According to r²SCAN, In4GaAs3N2 (space group C2/m) (remark: doubtful: the cell and its end members may not have kept one structure) has an energy of mixing from In4GaN5 and In4GaAs5 in the I4/m structure of 201.0 meV/atom.